## In2AlGaSe6 (R3m, no. 160), superlattice with 2/2 periodicity
SevenNet-l3i5+D3(BJ) (machine-learned potential) results
enthalpy of formation: -0.59 eV per atom

## BeMgCdSSe2 (Pmm2, no. 25), superlattice with 1/1 periodicity
PET-OMat-S (machine-learned potential) results
enthalpy of formation: -0.86 eV per atom

## TiNi2Ge2 (I4/mmm, no. 139)
DFT (PBEsol) results
enthalpy of formation: -0.42 eV per atom

## Pt6AgAu (P4/mmm, no. 123), superlattice with 1/1 periodicity
LAK results
enthalpy of formation: 0.02 eV per atom

## FeCo4Pd3 (I4/mmm)
r2SCAN meta-GGA results
remark: doubtful: it includes the strain energy of another functional's geometry
enthalpy of formation: 0.03 eV per atom

## ScHfN2 (P4/mmm, no. 123)
HSE06 hybrid DFT results
remark: doubtful: it includes the strain energy of another functional's geometry
enthalpy of formation: -2.08 eV per atom

## LaAg2Pb2 (I4/mmm, no. 139)
PBEsol+D3(BJ) results
remark: doubtful: it includes the strain energy of another functional's geometry
enthalpy of formation: -0.18 eV per atom

## Mo2B3 (Cmcm, no. 63)
HSE06 hybrid DFT results
enthalpy of formation: -0.40 eV per atom

## Fe4MnCoPt4Ni2 (P4mm, no. 99), superlattice with 1/1 periodicity
DFT (PBEsol) results
enthalpy of formation: -0.09 eV per atom

## V4Pt (R-3m)
RPA@r²SCAN results
enthalpy of formation: -0.32 eV per atom

## BaAg2ZnSi (Imm2, no. 44)
HSE06 hybrid DFT results
enthalpy of formation: -0.14 eV per atom

## BaAu2Ga2 (P4/nmm, no. 129)
DFT (PBEsol) results
enthalpy of formation: -0.60 eV per atom

## Mn2FeAl (P4/mmm, no. 123)
AM05 results
remark: doubtful: it includes the strain energy of another functional's geometry
enthalpy of formation: -0.08 eV per atom

## NiGe (P6/mmm, no. 191)
DFT (PBEsol) results
enthalpy of formation: -0.28 eV per atom

## SnGeS4 (P222_1, no. 17), superlattice with 2/2 periodicity
HSE06 hybrid DFT results
enthalpy of formation: -0.36 eV per atom

## MnFe3PdNi (Pm, no. 6)
HSE06 hybrid DFT results
remark: doubtful: it includes the strain energy of another functional's geometry
enthalpy of formation: 0.08 eV per atom